Relaxed structures from a DFT study of Mn on In's site at the In core of the 90° Shockley partial in InP (F-43m)

They can include metastable forms and reference structures, such as a clean host or a free molecule. Learned potentials proposed many of the starting structures, and made any amorphous part.

The defect in the dipole's cell (In287MnP288, charge +1, net moment 5 μB), relaxed in r2SCAN:
576
Lattice="20.4103 -20.5032 0.021 22.9027 20.5032 -0.0398 0 0 16.707" pbc="T T T"
In 23.623 -16.656 0.016
P 11.417 -10.672 0.023
In 8.97 -6.356 0.016
In 30.703 -6.427 0.018
P 30.783 -3.861 0.004
P 37.697 -3.929 -0.003
P 8.891 -3.787 0.019
In 3.974 -2.981 0.011
In 1.126 0.428 0.009
P 36.88 2.934 -0.008
P 17.416 6.42 -0.008
P 24.594 6.421 -0.011
P 31.881 6.358 0.038
In 34.306 7.247 -0.007
In 19.814 7.266 -0.013
In 27.016 7.268 -0.003
P 12.651 9.796 -0.017
P 19.834 9.82 -0.002
P 27.057 9.831 -0.008
In 15.045 10.632 0.026
In 22.231 10.687 -0.013
In 29.477 10.691 0.007
P 22.185 13.246 -0.017
P 29.456 13.259 -0.013
In 17.395 14.027 -0.007
In 24.59 14.102 -0.021
In 19.643 17.493 -0.032
P 3.558 -0.442 0.08
In 8.324 0.432 0.054
In 31.864 3.779 0.11
P 15.008 13.179 0.084
In 33.186 -3.085 0.285
P 33.935 -0.615 0.9
P 36.008 -0.629 1.741
In 11.582 0.657 1.932
In 12.67 -6.331 2.039
P 12.747 -3.749 1.958
In 15.255 -2.931 2.043
P 30.049 -0.497 2
P 15.67 -0.397 2.007
P 22.93 -0.43 2.045
In 25.374 0.446 1.983
In 40.857 0.447 2.04
In 6.759 3.906 2.047
In 9.057 7.3 2.033
In 23.231 17.509 2.05
P 22.854 20.056 2.049
P 17.629 -17.509 2.09
In 20.04 -16.649 2.097
P 19.915 -14.096 2.094
P 27.083 -14.055 2.07
In 15.03 -13.271 2.099
In 22.319 -13.241 2.093
P 15.037 -10.691 2.094
P 22.286 -10.685 2.086
P 29.448 -10.666 2.075
In 31.86 -9.892 2.083
In 10.212 -9.775 2.116
In 17.464 -9.829 2.093
In 24.684 -9.82 2.086
P 31.846 -7.356 2.088
P 17.518 -7.261 2.093
P 24.721 -7.265 2.08
P 10.227 -7.187 2.107
In 19.945 -6.408 2.085
In 27.119 -6.418 2.08
P 27.226 -3.861 2.068
P 5.238 -3.812 2.11
P 20.096 -3.847 2.084
In 36.517 -3.142 2.1
In 22.52 -2.972 2.07
In 29.623 -3.037 2.088
In 7.659 -2.914 2.139
In 4.825 0.434 2.132
In 18.128 0.418 2.055
P 4.404 2.976 2.077
P 18.46 2.971 2.059
P 25.698 2.992 2.054
P 11.392 3.147 2.055
In 35.545 3.717 2.079
In 20.866 3.844 2.064
In 28.155 3.823 2.067
In 13.82 3.923 2.061
P 35.507 6.314 2.069
P 20.99 6.402 2.077
P 28.237 6.39 2.078
P 13.831 6.458 2.076
In 30.672 7.235 2.13
In 16.238 7.259 2.085
In 23.393 7.276 2.077
P 16.242 9.804 2.109
P 23.434 9.836 2.078
P 30.702 9.817 2.096
In 18.634 10.658 2.087
In 25.845 10.697 2.079
P 18.587 13.211 2.09
P 25.818 13.26 2.071
In 20.973 14.084 2.073
In 28.234 14.127 2.077
P 20.843 16.64 2.056
In 34.227 -6.537 2.218
P 7.305 -0.364 2.249
P 33.032 2.884 2.248
P 34.168 -3.999 2.407
In 32.352 0.416 2.647
P 12.348 -0.486 4.032
In 28.826 0.428 4.031
In 37.091 0.426 3.991
In 11.608 -2.97 4.115
P 26.439 -0.438 4.118
P 39.573 -0.438 4.058
In 1.152 0.432 4.15
In 21.734 0.436 4.138
P 14.925 2.998 4.148
P 22.061 2.984 4.146
P 36.852 2.969 4.148
In 39.292 3.836 4.131
In 24.485 3.853 4.142
P 10.248 6.524 4.134
P 24.447 16.65 4.142
In 19.643 17.525 4.132
P 21.234 -17.522 4.183
In 23.631 -16.66 4.188
P 16.277 -14.108 4.181
P 23.508 -14.107 4.181
In 18.698 -13.25 4.18
In 25.898 -13.246 4.178
P 11.42 -10.686 4.196
P 18.678 -10.69 4.175
P 25.854 -10.696 4.173
In 28.247 -9.863 4.168
In 13.836 -9.781 4.176
In 21.091 -9.834 4.174
P 21.141 -7.275 4.167
P 28.248 -7.323 4.17
P 13.863 -7.195 4.159
In 30.661 -6.589 4.182
In 16.31 -6.367 4.172
In 23.545 -6.404 4.166
In 9.023 -6.263 4.201
P 30.642 -4.066 4.161
P 37.708 -3.903 4.201
P 16.422 -3.797 4.168
P 23.686 -3.848 4.156
P 9.046 -3.653 4.21
In 3.947 -2.989 4.188
In 18.891 -2.97 4.161
In 26.089 -2.985 4.153
P 3.566 -0.443 4.171
P 19.279 -0.427 4.169
In 14.739 0.447 4.203
P 29.352 2.947 4.177
P 7.868 3.111 4.164
In 17.326 3.845 4.159
In 10.23 4 4.189
P 31.876 6.349 4.241
P 17.404 6.398 4.175
P 24.605 6.415 4.157
In 34.308 7.23 4.164
In 12.656 7.298 4.166
In 19.803 7.254 4.166
In 27.026 7.275 4.161
P 12.643 9.834 4.169
P 19.828 9.808 4.172
P 27.074 9.845 4.162
In 15.053 10.618 4.206
In 22.224 10.679 4.167
In 29.497 10.722 4.175
P 22.179 13.236 4.161
P 29.503 13.305 4.162
In 17.398 14.044 4.184
In 24.581 14.094 4.156
In 31.847 3.77 4.33
P 15.029 13.156 4.26
In 8.361 0.598 4.419
In 32.928 -3.122 4.486
P 32.252 -0.633 5.124
In 10.821 0.603 5.75
P 30.172 -0.629 5.942
P 36.128 -0.502 6.137
In 40.83 0.431 6.148
P 17.529 -7.256 6.245
P 20.102 -3.848 6.236
In 29.584 -3.123 6.233
In 22.525 -2.975 6.243
P 22.92 -0.433 6.222
In 25.336 0.461 6.224
P 18.483 2.976 6.249
P 25.676 3.003 6.24
P 11.431 3.053 6.202
In 20.889 3.842 6.24
In 13.817 3.887 6.248
In 28.119 3.853 6.236
P 13.832 6.433 6.24
In 9.053 7.303 6.24
In 23.401 7.267 6.246
P 25.803 13.24 6.244
In 20.976 14.095 6.246
In 28.216 14.098 6.245
P 20.84 16.654 6.225
In 23.229 17.522 6.228
P 22.866 20.074 6.195
P 17.604 -17.52 6.263
In 20.022 -16.664 6.269
P 19.904 -14.107 6.271
P 27.078 -14.06 6.282
In 22.311 -13.252 6.27
In 15.073 -13.229 6.271
P 15.055 -10.663 6.259
P 22.278 -10.694 6.265
P 29.446 -10.661 6.264
In 31.854 -9.87 6.284
In 10.216 -9.78 6.283
In 17.48 -9.817 6.26
In 24.675 -9.829 6.259
P 24.707 -7.275 6.257
P 31.846 -7.332 6.294
P 10.23 -7.192 6.284
In 19.954 -6.405 6.251
In 27.107 -6.444 6.26
In 12.672 -6.323 6.273
P 27.19 -3.892 6.254
P 5.201 -3.85 6.269
P 12.742 -3.735 6.289
In 36.511 -3.049 6.274
In 7.607 -2.93 6.283
In 15.249 -2.925 6.287
P 6.995 -0.437 6.336
In 4.624 0.425 6.308
In 18.12 0.431 6.291
P 4.376 2.982 6.268
In 35.639 3.84 6.279
In 6.741 3.896 6.279
P 20.996 6.402 6.251
P 28.226 6.412 6.258
P 35.557 6.4 6.254
In 16.233 7.255 6.268
In 30.659 7.26 6.305
P 16.243 9.801 6.293
P 23.432 9.827 6.252
P 30.698 9.834 6.27
In 18.637 10.652 6.261
In 25.843 10.68 6.251
P 18.597 13.202 6.263
In 34.239 -6.526 6.363
P 15.659 -0.384 6.403
P 33.218 2.939 6.429
P 34.193 -3.983 6.482
In 33.847 0.463 6.819
P 10.552 -0.452 8.082
P 26.629 -0.427 8.24
In 29.12 0.437 8.182
In 37.369 0.402 8.17
In 28.271 -9.804 8.348
P 21.138 -7.264 8.345
P 13.898 -7.24 8.335
In 16.338 -6.405 8.342
In 23.546 -6.397 8.345
P 16.486 -3.85 8.33
P 23.692 -3.835 8.334
In 18.932 -2.992 8.336
In 26.099 -2.956 8.334
In 11.27 -2.922 8.278
P 19.37 -0.458 8.316
P 39.759 -0.452 8.284
In 21.771 0.442 8.311
P 36.881 2.934 8.346
P 7.93 2.983 8.336
P 22.071 2.99 8.332
P 29.384 2.978 8.305
P 15.005 3.111 8.337
In 39.296 3.849 8.327
In 10.283 3.909 8.3
In 17.382 3.907 8.341
In 24.487 3.867 8.332
P 24.597 6.421 8.341
P 10.251 6.453 8.308
In 34.305 7.244 8.347
In 12.651 7.265 8.328
In 19.835 7.286 8.343
In 27.018 7.265 8.35
P 12.648 9.803 8.337
P 27.052 9.825 8.346
In 22.238 10.695 8.341
P 29.44 13.242 8.341
P 22.185 13.252 8.337
In 17.396 14.029 8.347
In 24.59 14.103 8.333
P 24.458 16.66 8.317
In 19.645 17.495 8.322
P 21.217 -17.524 8.363
In 23.61 -16.656 8.372
P 16.282 -14.096 8.364
P 23.508 -14.098 8.362
In 18.702 -13.242 8.361
In 25.888 -13.197 8.355
P 11.417 -10.675 8.377
P 18.676 -10.681 8.353
P 25.871 -10.649 8.351
In 13.844 -9.811 8.355
In 21.09 -9.825 8.352
P 28.301 -7.253 8.351
In 8.95 -6.379 8.374
In 30.703 -6.426 8.371
P 30.783 -3.86 8.357
P 37.698 -3.927 8.351
P 8.852 -3.822 8.377
In 3.965 -2.982 8.367
P 3.543 -0.443 8.435
In 1.115 0.426 8.364
In 8.168 0.41 8.421
P 17.442 6.448 8.352
P 31.88 6.357 8.391
P 19.843 9.836 8.352
In 15.044 10.634 8.381
In 29.471 10.679 8.361
P 15.009 13.181 8.437
In 14.537 0.601 8.527
In 31.863 3.778 8.463
In 33.187 -3.085 8.639
P 33.936 -0.614 9.254
In 12.062 0.605 9.825
P 36.009 -0.628 10.095
P 12.759 -3.724 10.29
In 25.391 0.449 10.332
P 17.629 -17.509 10.447
P 19.914 -14.096 10.449
P 27.081 -14.061 10.427
In 22.318 -13.24 10.45
P 15.037 -10.693 10.449
P 22.285 -10.683 10.44
P 29.445 -10.666 10.428
In 31.856 -9.888 10.438
In 17.466 -9.834 10.444
In 24.682 -9.817 10.441
P 31.845 -7.353 10.442
P 17.522 -7.268 10.441
P 24.719 -7.261 10.434
In 19.947 -6.411 10.436
In 27.117 -6.413 10.435
In 12.675 -6.306 10.388
P 20.103 -3.85 10.433
P 27.224 -3.855 10.422
In 22.526 -2.969 10.421
In 29.621 -3.036 10.441
In 15.287 -2.936 10.397
P 30.043 -0.494 10.353
P 15.919 -0.449 10.414
P 22.954 -0.428 10.39
In 18.289 0.426 10.43
In 40.862 0.447 10.4
P 4.391 2.975 10.432
P 11.428 3.047 10.377
P 18.51 2.982 10.424
P 25.704 2.996 10.41
In 35.544 3.717 10.433
In 28.16 3.826 10.422
In 6.749 3.897 10.396
In 20.902 3.856 10.426
In 13.789 3.956 10.396
P 35.507 6.314 10.423
P 21.005 6.412 10.432
P 28.24 6.393 10.432
P 13.842 6.486 10.43
In 9.055 7.299 10.383
In 16.248 7.271 10.44
In 23.406 7.282 10.432
P 23.437 9.841 10.432
P 30.706 9.818 10.45
In 18.639 10.667 10.442
In 25.848 10.697 10.433
P 18.589 13.218 10.445
P 25.814 13.259 10.425
In 20.976 14.088 10.428
In 28.229 14.122 10.432
P 20.844 16.644 10.412
In 23.232 17.512 10.407
P 22.862 20.059 10.416
In 20.039 -16.65 10.455
In 15.03 -13.273 10.453
In 10.216 -9.771 10.47
P 10.235 -7.183 10.457
P 5.226 -3.82 10.464
In 36.517 -3.141 10.454
In 7.647 -2.925 10.502
In 4.786 0.431 10.504
In 30.675 7.236 10.484
P 16.247 9.815 10.464
In 34.227 -6.535 10.572
P 7.241 -0.385 10.64
P 33.031 2.884 10.601
P 34.168 -3.998 10.761
In 32.348 0.416 10.999
P 12.352 -0.422 12.206
In 37.09 0.426 12.346
In 11.649 -2.885 12.447
P 39.572 -0.438 12.414
In 28.825 0.43 12.388
P 21.236 -17.522 12.542
In 23.633 -16.661 12.547
P 16.277 -14.108 12.536
P 23.509 -14.107 12.538
In 18.697 -13.249 12.535
In 25.899 -13.246 12.53
P 18.677 -10.689 12.531
P 25.853 -10.696 12.527
In 28.247 -9.862 12.521
In 13.834 -9.775 12.527
In 21.09 -9.832 12.529
P 21.139 -7.273 12.523
P 28.247 -7.322 12.523
P 13.864 -7.189 12.507
In 30.66 -6.588 12.537
In 16.317 -6.381 12.523
In 23.543 -6.4 12.52
In 9.035 -6.248 12.547
P 30.64 -4.065 12.514
P 16.442 -3.821 12.518
P 23.684 -3.844 12.512
In 3.949 -2.991 12.544
In 18.905 -2.976 12.514
In 26.088 -2.98 12.509
P 19.388 -0.447 12.543
P 26.437 -0.434 12.478
In 1.161 0.432 12.525
In 14.755 0.402 12.49
In 21.809 0.439 12.509
P 29.352 2.949 12.534
P 14.929 2.975 12.458
P 22.08 2.99 12.514
P 36.851 2.969 12.503
P 7.882 3.098 12.504
In 17.318 3.836 12.502
In 39.292 3.836 12.487
In 24.499 3.86 12.503
In 10.255 3.972 12.453
P 17.41 6.393 12.524
P 24.613 6.421 12.514
P 10.253 6.505 12.471
In 34.309 7.232 12.518
In 12.653 7.304 12.513
In 19.805 7.254 12.518
In 27.032 7.281 12.517
P 12.641 9.839 12.523
P 19.831 9.809 12.525
P 27.08 9.85 12.517
In 22.226 10.68 12.521
In 29.502 10.729 12.528
P 22.18 13.237 12.516
P 29.513 13.312 12.513
In 17.398 14.046 12.539
In 24.582 14.095 12.512
P 24.448 16.651 12.499
In 19.643 17.526 12.488
P 11.421 -10.683 12.55
P 37.708 -3.902 12.556
P 9.076 -3.639 12.553
P 3.577 -0.443 12.568
P 31.877 6.35 12.597
In 15.052 10.621 12.559
P 15.029 13.159 12.614
In 31.847 3.771 12.685
In 32.927 -3.122 12.839
In 8.368 0.584 12.762
P 32.251 -0.633 13.477
In 10.894 0.657 13.968
P 30.171 -0.629 14.298
P 36.125 -0.502 14.49
In 40.828 0.432 14.505
P 11.431 3.091 14.521
In 13.826 3.879 14.546
P 17.606 -17.519 14.618
In 20.024 -16.662 14.626
P 19.904 -14.106 14.626
P 27.086 -14.063 14.632
In 22.311 -13.251 14.625
In 15.072 -13.226 14.624
P 15.053 -10.659 14.611
P 22.277 -10.693 14.62
P 29.449 -10.668 14.613
In 31.855 -9.871 14.639
In 10.218 -9.772 14.637
In 17.48 -9.817 14.617
In 24.674 -9.827 14.612
P 17.528 -7.256 14.606
P 24.706 -7.274 14.611
P 31.846 -7.332 14.649
P 10.237 -7.181 14.633
In 19.953 -6.406 14.61
In 27.107 -6.444 14.614
In 12.675 -6.304 14.617
P 27.189 -3.892 14.608
P 5.217 -3.843 14.622
P 20.102 -3.849 14.599
P 12.754 -3.716 14.626
In 29.582 -3.123 14.588
In 22.526 -2.974 14.603
In 36.509 -3.049 14.627
In 7.632 -2.942 14.62
In 15.27 -2.932 14.628
P 22.936 -0.434 14.614
In 18.153 0.415 14.601
In 25.346 0.462 14.597
P 4.396 2.981 14.622
P 18.465 2.97 14.602
P 25.681 3.006 14.603
In 20.872 3.84 14.596
In 35.638 3.842 14.632
In 6.762 3.894 14.615
In 28.123 3.856 14.595
P 13.837 6.429 14.581
P 20.993 6.399 14.605
P 28.229 6.416 14.614
P 35.557 6.402 14.608
In 9.063 7.294 14.574
In 16.232 7.256 14.61
In 23.398 7.268 14.601
P 16.243 9.801 14.644
P 23.433 9.828 14.606
P 30.701 9.84 14.625
In 18.638 10.65 14.614
In 25.845 10.683 14.605
P 18.597 13.201 14.617
P 25.81 13.244 14.598
In 20.976 14.094 14.601
In 28.225 14.103 14.596
P 20.841 16.653 14.579
In 23.229 17.522 14.584
P 22.862 20.072 14.557
In 34.238 -6.526 14.717
P 7.074 -0.439 14.733
P 15.704 -0.406 14.679
In 4.682 0.429 14.688
In 30.661 7.265 14.66
P 34.192 -3.983 14.835
P 33.218 2.939 14.783
In 33.845 0.464 15.173
P 10.859 -0.358 16.462
In 29.123 0.437 16.541
In 37.364 0.403 16.522
In 11.323 -2.908 16.644
P 39.752 -0.455 16.636
P 26.634 -0.43 16.608
In 10.276 3.934 16.607
P 21.228 -17.522 16.715
P 16.281 -14.094 16.716
P 23.513 -14.099 16.713
In 18.701 -13.24 16.716
In 25.892 -13.198 16.703
P 18.675 -10.679 16.71
P 25.873 -10.65 16.702
In 13.843 -9.806 16.707
In 21.09 -9.825 16.707
In 28.274 -9.81 16.697
P 21.137 -7.264 16.703
P 28.303 -7.258 16.703
P 13.894 -7.234 16.683
In 16.334 -6.399 16.701
In 23.546 -6.399 16.701
P 16.478 -3.842 16.695
P 23.693 -3.838 16.693
In 18.925 -2.989 16.693
In 26.099 -2.958 16.69
P 19.322 -0.45 16.691
In 21.736 0.439 16.682
Mn 14.961 0.653 16.683
P 7.944 2.988 16.689
P 14.915 3.034 16.671
P 22.055 2.986 16.687
P 29.386 2.977 16.661
In 17.308 3.875 16.683
In 24.476 3.866 16.687
In 39.295 3.85 16.68
P 10.257 6.468 16.66
In 12.664 7.257 16.672
P 24.465 16.66 16.67
